ordered Hf₀.₅Zr₀.₅O₂ in Pc, #7, W_Hf–Hᵢ pair, M_tot = 0 μ_B at q = +3, M_tot = 1 μ_B at q = +2 by DD-r2SCAN (remark: the pair isn't bound at some charges; such barriers missed their lab check, and real ones can be far lower) => Marcus activation energy for electron capture by the defect in charge state +3 1.10 eV
Si-I, Pt_Si–Cᵢ pair, net spin moment: 1 μB for charge +1, 0 μB for charge 0, metastable defect configuration for charge +1 by DD-r2SCAN (remark: the same atoms are lower as another defect; the spin is unsure; such barriers missed their lab check, and real ones can be far lower) => Marcus activation energy for electron capture by the defect in charge state +1 2.21 eV, Marcus barrier for hole capture in charge state 0 0.01 eV